Computed values

Within RPBE on rescaled r²SCAN geometries, C trapped at a vacancy in Ag in Fm-3m (C next to 6 Ag, including the vacancy's formation, C taken from CH4 with release of H2) (remark: not checked against measurements; a site further from the vacancy may bind it more) is found to have an E_sol (no ZPE) of 5.99 eV and an energy of dissolution (r2SCAN ZPVE included) of 5.42 eV. A zirconium substitutional on silicon in rhodium silicide in Pnma was studied in optB86b-vdW on r²SCAN geometries (remark: not checked against measurements), where its solution energy of Zr relative to bulk Zr and bulk Si equals 1.35 eV. Within PBEsol on r²SCAN geometries, a copper substitutional on aluminum in intermetallic Ni2Al3 in P-3m1 (the lowest of the inequivalent sites, rich limits set by the pure elements or spontaneous vacancies, ignoring other compounds) (remark: not checked against measurements) is found to have a Cu impurity formation energy in the Ni-rich limit, referenced to bulk Cu of 0.26 eV and a Cu impurity formation energy in the Al-rich limit, referenced to bulk Cu of 1.30 eV. an Mo-atom interstitial in amorphous SiCN:H film material with hydrogen concentration of 21 at.% (charge 0, mean over cells' lowest sites) was studied in DD-PBE0 on r²SCAN geometries (remark: not checked against measurements; the glass is a bond-switching model; the guest binds to a flaw of the glass in some cells; the glass settled further in some cells), where its dissolution energy with respect to a free Mo atom equals -4.96 eV. Within optB86b-vdW on r²SCAN geometries, Sb on Al's site in NbAl3 in I4/mmm (the lowest of the inequivalent sites) (remark: not checked against measurements) is found to have a solution energy of Sb relative to bulk Sb and bulk Al of 1.19 eV. An indium substitutional on titanium in Ti2CN in I4_1/amd (an ordered alloy) was studied in PBEsol on r²SCAN geometries (remark: not checked against measurements), where its solution energy of In relative to bulk In and bulk Ti equals 6.33 eV. Within RPBE on r²SCAN geometries, an iron substitutional on silicon in titanium monosilicide in Pnma (remark: not checked against measurements) is found to have a solution energy of Fe relative to bulk Fe and bulk Si of 1.45 eV. Within r2SCAN, oxygen at an interstitial site in titanium carbide in Fm-3m (most stable site, O takes a site of C and pushes that atom out, O next to 6 Ti and 1 C, host C displaced off the lattice sites, O taken from H2O with release of H2) (remark: not checked against measurements) is found to have an E_sol (no ZPE) of 1.34 eV and a dissolution energy including zero-point vibrational energy of 1.11 eV. an added Re atom in a-W64B20N16 (relaxed from the largest voids, mean over sites) was studied in RPBE on r²SCAN geometries (remark: not checked against measurements; a learned potential made the glass), where its solution energy relative to bulk Re equals 0.80 eV. Cr on Co's site in CoSi2 in Fm-3m was studied in optB86b-vdW on r²SCAN geometries (remark: not checked against measurements), where its solution energy of Cr relative to bulk Cr and bulk Co equals 2.46 eV. One H2 molecule in La2Si2O7 in the amorphous state (at one cell's lowest site, centred 2.39 Å from the nearest atom of the undisturbed glass, closest contact H to O 2.21 Å) was studied in rev-vdW-DF2 on r²SCAN+rVV10 geometries (remark: not checked against measurements; a learned potential made the glass), where its incorporation energy relative to the isolated gas species (negative if bound) equals 0.15 eV. Within PBE0-D3(BJ) on r²SCAN+rVV10 geometries, one He atom in In2O3 in the amorphous state (at one cell's lowest site, centred 2.41 Å from the nearest atom of the undisturbed glass, closest contact He to O 2.50 Å) (remark: not checked against measurements; a learned potential made the glass) is found to have an incorporation energy relative to the isolated gas species (negative if bound) of 0.17 eV. A niobium substitutional on hafnium in hafnium diboride in P6/mmm was studied in RPBE on r²SCAN geometries (remark: not checked against measurements; may not be converged with the cell's size), where its solution energy of Nb relative to bulk Nb and bulk Hf equals 0.76 eV. Within RPBE on rescaled r²SCAN geometries, B trapped at a vacancy of Mo in Mo3Al in Pm-3n (B next to 11 Mo and 1 Al, one Al atom moved from its own site to a site of Mo, including the vacancy's formation, B taken from α-rhombohedral B, removed Mo referred to the pure element) (remark: not checked against measurements) is found to have an E_sol (no ZPE) of 2.49 eV. A vanadium substitutional on titanium in titanium nitride in Fm-3m was studied in RPBE on r²SCAN geometries (remark: not checked against measurements), where its solution energy of V relative to bulk V and bulk Ti equals 1.40 eV. Within PBEsol on r²SCAN geometries, an added Ni atom in a-Al3O3N (charge +1, Fermi level at mid-gap, mean over cells' lowest sites) (remark: not checked against measurements; a learned potential made the glass; the glass settled further in some cells) is found to have a solution energy relative to bulk Ni of 2.03 eV and a dissolution energy with respect to a free Ni atom of -3.43 eV. An iron substitutional on carbon in tantalum hemicarbide in P-3m1 (rich limits set by the pure elements or spontaneous vacancies, ignoring other compounds) was studied in optB86b-vdW on r²SCAN geometries (remark: not checked against measurements), where its Fe impurity formation energy in the Ta-rich limit, referenced to bulk Fe equals 4.27 eV and its Fe impurity formation energy in the C-rich limit, referenced to bulk Fe equals 6.26 eV. Within r2SCAN, Pt on Si's site in RuSi in Pm-3m (rich limits set by the pure elements or spontaneous vacancies, ignoring other compounds) (remark: not checked against measurements) is found to have a Pt impurity formation energy in the Ru-rich limit, referenced to bulk Pt of 2.03 eV and a Pt impurity formation energy in the Si-rich limit, referenced to bulk Pt of 2.30 eV. An yttrium substitutional on silicon in titanium disilicide in Fddd was studied in optB86b-vdW on r²SCAN geometries (remark: not checked against measurements), where its solution energy of Y relative to bulk Y and bulk Si equals 2.09 eV. Y on Zr's site in Zr in P63/mmc was studied in r2SCAN (remark: not checked against measurements), where its solution energy of Y relative to bulk Y equals 0.27 eV. an added Bi atom in a-Ta2N (relaxed from the largest voids, mean over sites) was studied in RPBE on r²SCAN geometries (remark: not checked against measurements; a learned potential made the glass; an estimate, as the glass settled further at some sites), where its solution energy relative to bulk Bi equals 1.39 eV. Within RPBE on r²SCAN geometries, an yttrium substitutional on molybdenum in dimolybdenum carbide in Pbcn (rich limits set by the pure elements or spontaneous vacancies, ignoring other compounds) (remark: not checked against measurements) is found to have an Y impurity formation energy in the Mo-rich limit, referenced to bulk Y of 0.70 eV and an Y impurity formation energy in the C-rich limit, referenced to bulk Y of 0.43 eV. Within r2SCAN, a palladium substitutional on silicon in dinickel silicide in Pnma (rich limits set by the pure elements or spontaneous vacancies, ignoring other compounds) (remark: not checked against measurements) is found to have a Pd impurity formation energy in the Ni-rich limit, referenced to bulk Pd of 0.36 eV and a Pd impurity formation energy in the Si-rich limit, referenced to bulk Pd of 1.94 eV. Within optB86b-vdW on r²SCAN geometries, Ga on B's site in NbB2 in P6/mmm (remark: not checked against measurements) is found to have a solution energy of Ga relative to bulk Ga and bulk B of 3.56 eV. Within DD-PBE0 on r²SCAN geometries, an added Ag atom in a-LaAlO3 (charge -1, Fermi level at mid-gap, mean over cells' lowest sites) (remark: not checked against measurements; a learned potential made the glass) is found to have a dissolution energy with respect to a free Ag atom of 1.34 eV. Within r2SCAN, a zinc substitutional on aluminum in intermetallic OsAl in Pm-3m (remark: not checked against measurements) is found to have a solution energy of Zn relative to bulk Zn and bulk Al of 1.82 eV. Within r2SCAN, chromium at an interstitial site in niobium carbide in Fm-3m (remark: not checked against measurements) is found to have a solution energy of Cr relative to bulk Cr of 5.97 eV. Within r²SCAN+rVV10 on rescaled r²SCAN geometries, B trapped at a vacancy of Ti in Ti2AlN in P63/mmc (B next to 4 Al and 5 Ti, one Al atom moved from its own site to a site of Ti, including the vacancy's formation, B taken from B2H6 with release of H2, removed Ti referred to the pure element) (remark: not checked against measurements) is found to have an E_sol (no ZPE) of 4.26 eV and an energy of dissolution (r2SCAN ZPVE included) of 3.86 eV. Within PBEsol on r²SCAN geometries, an extra Sn atom in amorphous Si2N2O (charge +1, Fermi level at mid-gap, mean over cells' lowest sites) (remark: not checked against measurements; a learned potential made the glass; the guest binds to a flaw of the glass in some cells; this method may prefer other sites) is found to have a solution energy relative to bulk Sn of 2.49 eV and a dissolution energy with respect to a free Sn atom of -1.08 eV. Within PBEsol on r²SCAN geometries, a manganese substitutional on silicon in trimolybdenum silicide in Pm-3n (rich limits set by the pure elements or spontaneous vacancies, ignoring other compounds) (remark: not checked against measurements) is found to have a Mn impurity formation energy in the Mo-rich limit, referenced to bulk Mn of 0.33 eV and a Mn impurity formation energy in the Si-rich limit, referenced to bulk Mn of 1.81 eV. Within PBEsol on r²SCAN geometries, a scandium substitutional on titanium in titanium diboride in P6/mmm (remark: not checked against measurements; may not be converged with the cell's size) is found to have a solution energy of Sc relative to bulk Sc and bulk Ti of 0.65 eV. A scandium substitutional on aluminum in purple plague in Fm-3m was studied in RPBE on r²SCAN geometries (remark: not checked against measurements), where its solution energy of Sc relative to bulk Sc and bulk Al equals -0.16 eV.